DFT results

crystal & symmetry & functional & remark & energy of mixing ΔE_mix (reference states: NaLi2AcP2 and NaLi2ScP2, both in space group P-3m1) [meV atom⁻¹] \\
\hline
Na2Li4AcScP4 & C2/m & r2SCAN+rVV10 & doubtful: it includes the strain energy of another functional's geometry & 53.49 \\